Simulation summary

compound  symmetry  functional  calculated band gap [eV]
ScHf2TaO8  Immm  PBE0  5.83
Al2Ni  #225  r²SCAN  0.00
SrCa3Sb4S8F4  P1  DD-r²SCANH with spin-orbit coupling  1.90
CoO3Zn2  #44  HSE06  1.98